1. amorphous HfO2 with 6.7 OH/nm², reaction O-[C3H9Si]* + ZrCp(NMe2)3 → O-Zr(C5H5)(NMe2)2* + [C3H9Si]NMe2 (ZrCp(NMe2)3 = (cyclopentadienyl)tris(dimethylamido)zirconium) at a full inhibitor layer of (dimethylamino)trimethylsilane (bound by SiMe3(NMe2) + H* → SiC3H9* + C2H7N; 2.5 per nm²), surface cell area 1.19 nm²: HSE06-D3(BJ)//r2SCAN+rVV10 (remark: not checked against measurements; one patch of a glass that a learned potential made) ΔE_rxn (separated reactants → separated products) -0.01 eV